Simulation summary

high-temperature lanthanum borate by r²SCANh → calculated smallest valence-to-conduction band gap at the same k-point 6.330 eV
Al6P5As (C222), at 2 GPa by PBEsol → wavenumber of the lowest-lying optical phonon at the Brillouin zone centre (negative if imaginary) 103.5 1/cm, lattice thermal conductivity at room temperature, averaged over x, y and z 38.80 W/m·K, isotopically pure lattice thermal conductivity κ_pure at room temperature, averaged over x, y and z 38.80 W/m·K